DFT results

According to DFT (PBEsol), tetragonal NiAg₂Zn₃ (space group #123) has a lowest Γ-point phonon frequency excluding acoustic modes (imaginary reported as negative) of 75.94 cm-1.
According to PET-MAD-S 1.6 (machine-learned potential), tetragonal MgIn₂Se₄ (space group #121) (-0.8% biaxial strain in the (110) plane) has a lowest Γ-point phonon frequency excluding acoustic modes (imaginary reported as negative) of 66.31 cm-1.